Simulation summary

We ran transition-state theory on ωB97M-V//r2SCAN+rVV10 on the reaction O-H* + HfCp(OMe)3 → O-Hf(C5H5)(OMe)2* + MeOH (HfCp(OMe)3 = (cyclopentadienyl)trimethoxohafnium) at a full inhibitor layer of (dimethylamino)trimethylsilane (bound by SiMe3(NMe2) + H* → SiC3H9* + C2H7N; 2.5 per nm²) on OH-terminated amorphous HfO₂ (6.7 OH nm⁻²) (A = 1.19 nm², P = 10 Pa) (remark: not checked against measurements; one patch of a glass that a learned potential made; with estimated vibrations) and found that its Arrhenius activation energy of the reaction from the adsorbed state (250 °C) is 0.96 eV, its log10 of the rate constant of the reaction from the adsorbed state in s⁻¹ (250 °C) is -2.0, its log10 of the reverse rate constant in s⁻¹ (250 °C) is 9.4 and its log10 of the reaction probability per collision (250 °C) is -11.6.